We ran LAK on r²SCAN geometries on an O atom (bonded to 1 In and 3 Zn; 2.89 Å from the defect) at interstitial H (charge -1; as a hydroxyl; nearest metals Ga at 2.4 Å, In at 2.5 Å, Zn at 2.6 Å, In at 2.7 Å and Zn at 2.7 Å) in amorphous InGaZnO4 (cooled at 270 K/ps) (remark: such values missed their lab check; a learned potential made the glass; it may ionize in a larger cell; metals trap two of the electrons, and in HSE06 such forms are almost never as stable as charge +1; includes a lasting rearrangement of the glass) and found that its nuclear quadrupole coupling constant C_Q of ¹⁷O is 2.00 MHz.